formula, system, method, remark, stable charge state q at EF = EV (Si0.5Ge0.5) [e], stable charge state for the Fermi level at the Si0.5Ge0.5 conduction band minimum [e]
V_Ge near the interface of a pseudomorphic Si0.5Ge0.5 epilayer on Si(001), "4.9 Å into the Si0.5Ge0.5 from interface 1, at a site bonded to 2 Ge + 2 Si", HISS, one site in one model; shallow levels aren't counted, 0.00, -2